Simulation summary

Within ωB97M-V/SMD//B3LYP-D4 with 12 explicit outer waters, [ZnF(H$_{2}$O)$_{5}$]⁺ in aqueous solution (singlet octahedral complex) is found to have a Σq_IAO(outer H2O) of 0.31 e.
A Ga atom (bonded to 4 O; 3.77 Å from the defect) at an O vacancy (charge 0; the missing O was bonded to 4 Ga; nearest metals Ga at 1.4 Å, Ga at 2.0 Å, Ga at 2.1 Å, Ga at 2.2 Å and Ga at 3.4 Å) in am-Ga$_{2}$O$_{3}$ was studied in LAK on r2SCAN geometries (remark: such values missed their lab check; a learned potential made the glass), where its NQCC C_Q for Ga-71 equals 18.9 MHz.
Within rev-vdW-DF2//r2SCAN+rVV10, the etch step (*Si)(*SiH)2SiF + HF(g) + HF(g) → (*SiH)2SiF2 + *SiH + HF(g) (HF breaking the Si-Si back bond, with a second HF as the proton's relay) on H-terminated Si(110) (one H per surface Si atom) (lateral cell size: 1.25 nm²) (remark: r2SCAN+rVV10 missed its lab check on barriers) is found to have a forward barrier from the adsorbed state of 1.80 eV, an E$_{TS}$ (relative to separated reactants) of 1.12 eV and a reverse barrier height (from an intermediate state) of 2.26 eV.
Within scalar-relativistic PBE0, the manganese–tellurium neutral-atom pair in isolation (lowest-energy electronic solution found, vs. two non-interacting atoms) (remark: not checked against measurements) is found to have an interatomic potential at 2.2 Å of -1.960 eV.
Within r2SCAN+rVV10//rev-vdW-DF2, gaseous Cu2(iPr-guan)2 in the saturated vapor over solid Cu2(iPr-guan)2 (molecular crystal, C2221, Z = 2 (primitive cell)) (remark: the same calculation in rev-vdW-DF2 missed its lab check on differences between like compounds; melting and decomposition are ignored) is found to have a gas-phase mole fraction at the 1 Torr saturation temperature of 1.
Within r2SCAN+rVV10, the reaction iPrOH → C3H7O* + H* (by C-H scission, on the surface's metal atoms; iPrOH = isopropanol) on bare TiN(100) (1.16 nm² cell) is found to have a C–H separation at the saddle point for the bond that breaks of 1.68 angstrom and a lower bound on the imaginary frequency of the transition state of 961 1/cm.
The reaction O-H* + Si2H6 → O-SiH2(SiH3)* + H2 (first ligand exchange) on a-SiO$_{2}$ at a surface coverage of 4.1 OH/nm² (computational cell spanning 1.45 nm^2) was studied in transition-state theory on HSE06-D3(BJ)//r2SCAN+rVV10 (remark: r2SCAN+rVV10 missed its lab check on barriers; one patch of a glass that a learned potential made), where its common logarithm of the reaction rate in s⁻¹ per open site under 1 Torr of reactant gas at 100 °C equals -11.9, its common logarithm of the reaction rate in s⁻¹ per open site under 1 Torr of reactant gas at 200 °C equals -9.3, its common logarithm of the reaction rate in s⁻¹ per open site under 1 Torr of reactant gas at 300 °C equals -7.6, its common logarithm of the reaction rate in s⁻¹ per open site under 1 Torr of reactant gas at 400 °C equals -6.3, its log10 of the rate constant (s⁻¹) for reaction from the adsorbed state at 100 °C equals -9.9 and its log10 of the rate constant (s⁻¹) for reaction from the adsorbed state at 200 °C equals -5.5.
Within DD-r2SCAN, F$_{\mathrm{i}}$-Al$_{\mathrm{Ga}}$ in InGaZnO$_{4}$ in No. 10 (cation-ordered structure, lowest-energy configuration for each charge state) (remark: the supercell may bias an open shell's anisotropy; not checked against measurements) is found to have a biaxial strain coefficient of the formation energy, (001) plane, tensile strain positive, charge state q = 0 of -207 meV/% and a formation energy change per unit tensile strain under [100] uniaxial stress, defect charge 0 of -53 meV/%.
Dicarbonyl(cyclopentadienyl)(ethyl)ruthenium adsorbed on amorphous Si$_{3}$N$_{4}$ surface with 4.3 NH$_{2}$ nm⁻² and 4.3 NH nm⁻² (1.16 nm² periodic slab model) was studied in r2SCAN+rVV10 (remark: one patch of a glass that a learned potential made; the slab has a lower form), where its supercell dipole moment change due to adsorption, positive when the positive end points to the vacuum equals -0.35 e Å, its ZPE correction to E$_{ads}$ equals 0.02 eV and its harmonic adsorption entropy at 250 °C and 1 bar equals -187 J/(mol K).
The reaction C5H9O* → C4H9* + CO* at a full inhibitor layer of pivalic acid (bound by tBuCOOH → C5H9O* + O* + ½ H2; 2.6 per nm²) on clean Mo(110) (1.54 nm² periodic slab model) was studied in RPBE//r2SCAN+rVV10 (remark: r2SCAN+rVV10 missed its lab check on layers' densities and losses; the products may lie far above their lowest places), where its ΔE$_{rxn}$ (adsorbed products) equals 1.82 eV.
Within r2SCAN ΔSCF on r2SCAN+rVV10 geometries, an N atom (bonded to C and N, and to Ti of the surface) of intact adsorbed benzotriazole on TiSi$_{2}$(001) (Strukturbericht C54, clean surface) (areal coverage of 0.64 per square nanometer) (remark: not checked against measurements; the thin slab distorts; the surface is metastable, as it has a lower form) is found to have a core-level N 1s binding-energy shift (relative to N bonded to N and C in gaseous benzotriazole, after adding the adsorbate-free surface's work function) of -2.39 eV, an initial-state part of the N 1s shift (relative to N bonded to N and C in gaseous benzotriazole, after adding the adsorbate-free surface's work function) of 0.86 eV and a final-state (screening) part of the N 1s shift (relative to N bonded to N and C in gaseous benzotriazole, after adding the adsorbate-free surface's work function) of -3.25 eV.
Within rev-vdW-DF2, the reaction Pt(CH3)2(cod)* → Pt(CH3)(cod)* + CH3* on Si-terminated PtSi(011) (axes b < a < c) (cod: 1,5-cyclooctadiene) (remark: this method puts whole depositions too far uphill) is found to have a reaction energy at infinite separation of the adsorbed species of -1.43 eV.
Within DFT-PBEsol, wz-ZnO with Si and compensating vacancies on 2.08% and 2.08% of the cation lattice sites, respectively (zero external stress, random alloy modelled by one Zn$_{46}$SiO$_{48}$ SQS, no domain walls) (remark: not checked against measurements) is found to have an e$_{33}$ of 1.21 C m⁻², an e$_{31}$ of -0.64 C m⁻², an e$_{15}$ of -0.48 C m⁻² and an e$_{31}$,eff of a substrate-clamped thin film of -1.23 C m⁻².
Within PBEsol on r2SCAN geometries, Cu-site Zn at the energy barrier top for 1/6[11$\bar{2}$] shear on (111) in Cu in No. 225 (remark: not checked against measurements) is found to have a ΔE$_{seg}$ (site adjacent to the fault plane, nearest position, negative = segregation favored) of -0.033 eV.
Within DFT (r2SCAN), off-center O on Si's site in TiSi in Pnma is found to have a relaxation volume in a 192-site supercell of -4.3 Å3, a nearest defect atom–Ti distance of 1.89 angstrom, an off-center displacement of the O defect atom of 0.81 angstrom and a net atomic charge of the O defect atom from Bader analysis of -1.34 e.
trimethylchlorosilane (TMCS) on a bare (110)-oriented NiAl substrate (undissociated, 1.08 molecules/nm²) was studied in r2SCAN+rVV10, where its surface deformation energy equals 0.00 eV, its adsorbate strain energy (distortion/interaction analysis) equals 0.01 eV, its interaction energy between the deformed adsorbate and the deformed surface equals -0.43 eV and its nonlocal vdW term of the adsorption energy equals -0.30 eV.
the reaction Ru(EtCp)2* → Ru(EtCp)* + (EtCp)* on Ru(0001) precovered with 1.3 (EtCp) per nm² (periodic surface cell of 1.59 square nanometres) was studied in harmonic transition-state theory on RPBE//rev-vdW-DF2 (remark: DFT didn't follow the whole path; may be too fast, as any rise to the separated fragments isn't counted), where its log10 of the unblocked reaction probability per gas-surface encounter at 300 °C (no blocking by the layer) equals -27.3.
The reaction Hf(NMe2)4 → Hf(NMe2)3* + NMe2* (Hf(NMe2)4 = tetrakis(dimethylamido)hafnium) at a full inhibitor layer of ethanethiol (bound by EtSH → C2H5S* + ½ H2; 6.1 per nm²), less one molecule per cell, on clean W(110) (1.48 nm² periodic slab model) was studied in optB88-vdW//r2SCAN+rVV10 (remark: not checked against measurements; an unconfirmed saddle), where its apparent activation energy relative to the separated reactants equals 1.40 eV, its activation energy E$_{a}$ referenced to the adsorbed state equals 2.12 eV and its transition-state energy difference between the inhibited and uninhibited surfaces (inhibited − uninhibited, each at its best site) equals 4.36 eV.
Within ωB97M-V//ωB97X-D3(BJ), the gas-phase fragmentation of MoF$_{3}$(NH$_{2}$)⁺ to F⁺ and neutral MoF$_{2}$(NH$_{2}$) (remark: not checked against measurements) is found to have a dissociation energy (T = 0 K) of 13.77 eV.
the gas-phase reaction AuCl(OH2) → AuCl + H2O was studied in PBE0-D3(BJ), where its Au-O bond distance to the departing ligand in the reactant complex equals 2.131 angstrom, its total Wiberg-Mayer bond order to the dissociating ligand equals 0.25, its relaxed force constant of the breaking bond equals 130 N/m, its atoms-in-molecules (AIM) charge on the leaving ligand in the reactant equals 0.13 e and its non-ZPE-corrected dissociation energy to fragments in their unrelaxed geometries equals 116 kJ mol⁻¹.
Within r2SCAN-D4/SMD//B3LYP-D4, the aqueous-phase reaction between HCl and Ga(OH)$_{2}$(AsH$_{2}$)(H$_{2}$O) forming AsH$_{3}$ and GaCl(OH)$_{2}$(H$_{2}$O) (purely implicit solvation in pure water, undissociated molecules at 1 M) (remark: checked against only a few measurements) is found to have a free energy of reaction ΔG$_{r}$ (T = 25 °C) of -67.8 kJ mol⁻¹.
The point defect Sb$_{\mathrm{Al}}$ in YAG (Y$_{3}$Al$_{5}$O$_{12}$) in No. 230 (Wyckoff 16a site with 6 O neighbours, mean distance 1.92 Å, under the most favourable growth conditions, Δμ_Sb = -0.47 eV and Δμ_Al = -5.13 eV relative to the elemental phases) was studied in r2SCAN with HSE06 band edges (remark: not checked against measurements), where its ΔE$_{f}$(q = +2) with the Fermi energy at the VBM equals -5.39 eV, its ΔE$_{f}$(q = +1) with the Fermi energy at the VBM equals -0.98 eV, its ΔE$_{f}$(q = 0) with the Fermi energy at the VBM equals 2.87 eV and its midgap formation energy equals 0.87 eV.
Within harmonic transition-state theory on RPBE//rev-vdW-DF2, the reaction CH3C(C)(CH2)NH2* → CH3C(CH2)NH2* + C* on Co(0001) is found to have a log10(k$_{1}$/s⁻¹), forward step, T = 200 °C of 5.0, a log10(k$_{1}$/s⁻¹), forward step, T = 300 °C of 6.4, a log10(k$_{1}$/s⁻¹), forward step, T = 400 °C of 7.3 and a log10 of the reverse rate coefficient in s⁻¹ per surface site at 300 °C, for unit coverages of the reacting species of 7.4.
Within ωB97M-V/SMD//B3LYP-D4, the first intermediate in the aqueous cleavage of the Si-N bond of Si(NHSiH3)(OH)2-NHSiH3 (a cluster model of silicon nitride) by F⁻ (3 further explicit waters, etchant at 1 mol/L, associative path; at this point: adduct) is found to have a WBI(Si–N_leaving) of 0.74, a charge of the central Si in Knizia's intrinsic atomic orbital scheme of 1.81 e, an IAO charge on the leaving N of -1.18 e and a WBI of the newly formed Si–F bond of 0.42.
W(CO)$_{3}$ on Si-terminated tetragonal WSi$_{2}$(112) was studied in r2SCAN+rVV10//rev-vdW-DF2 (remark: the same calculation in rev-vdW-DF2 missed its lab check), where its reaction energy to form it from solid tungsten and gaseous CH$_{4}$, H$_{2}$O and H$_{2}$ equals 4.70 eV.
Within DFT (r2SCAN), H$_{\mathrm{i}}$-H$_{\mathrm{i}}$ in AlN (in the q = 0 charge state) (remark: such values missed their lab check, which had only other elements) is found to have a ΔE$_{B}$(Al 2p) relative to the perfect crystal (initial state, mean of 3 atoms 1.9 Å from the defect centre) of 0.23 eV, a ΔE$_{B}$(Al 2p) relative to the perfect crystal (initial state, mean of 3 atoms 2.6 Å from the defect centre) of 0.10 eV and a ΔE$_{B}$(Al 2p) relative to the perfect crystal (initial state, mean of 2 atoms 3.7 Å from the defect centre) of -0.07 eV.
the gas-phase reaction HfCl2(OH)2 → HfCl2(OH) + OH was studied in a collision-limit estimate on ωB97M-V//PBE0-D3(BJ) (remark: not checked against measurements), where its log10 of an upper bound on the high-pressure rate constant in s⁻¹ at 200 °C equals -43.2, its log10 of an upper bound on the high-pressure rate constant in s⁻¹ at 300 °C equals -32.7 and its log10 of an upper bound on the high-pressure rate constant in s⁻¹ at 400 °C equals -25.3.
Within TASK, a missing O atom near the interface of Al$_{2}$O$_{3}$ with 4H-SiC(0001) (a-Al$_{2}$O$_{3}$/4H-SiC(000$\bar{1}$) C-face, interface 2, 4.3 Å into the a-Al$_{2}$O$_{3}$, site bonded to 3 Al) (remark: one site in one model; not converged with the cell's size; a lower structure may be missing; the same calculation in HSE06 missed its lab check) is found to have a Fermi level above the 4H-SiC VBM at which charge states +2 and 0 have equal formation energy of 1.25 eV.
An F atom (bonded to Mo, and to Ta of the surface; one of 4 alike) of intact adsorbed MoF6 on bare cubic TaN(100), distorted (coverage 0.65 per nm²) was studied in RPBE ΔSCF on r2SCAN+rVV10 geometries (remark: its lab check passed, but had no case like this; the thin slab distorts; the surface is metastable, as it has a lower form; the slab is probably too thin, so it may be 0.4 eV off; at best metastable, as a reacted form is lower), where its BE(F 1s) relative to the Fermi edge with single-line experimental calibration equals 684.78 eV.
gaseous Y(SiH3)Cl2 (name: dichloro(silyl)yttrium) was studied in ωB97M-V//ωB97X-D3(BJ) (remark: not checked against measurements), where its vertical IE equals 9.04 eV, its adiabatic IE equals 8.28 eV, its EA_vert equals 1.36 eV, its electron affinity (adiabatic) equals 1.51 eV and its anion vertical detachment energy equals 1.64 eV.
Within ωB97X-D3(BJ), gaseous Ti(OMe)4 (name: tetramethoxotitanium) is found to have a net Hirshfeld charge on the Ti atom of 0.67 e and a q$_{Hirshfeld}$ per OCH₃ ligand of -0.17 e.
the gas-phase dissociative electron attachment e⁻ + AgCl(CNMe) → Ag(CNMe)⁻ (as loosely held pieces) + Cl (CNMe: methyl isocyanide) was studied in r2SCAN-D4//ωB97X-D3(BJ) (remark: not checked against measurements), where its minimum energy thermochemically required for the reaction at 0 K equals 3.37 eV.